Calculated properties

Formula	Symmetry	System	Theory	V/N [Å³ per atom]
GeSbSc2	R-3m	-	GGA-PBEsol	22
Be2MgS2Se	Cc	-1.2% uniaxial strain along [001]	CHGNet 0.3.0+D3(BJ) (machine-learned potential)	17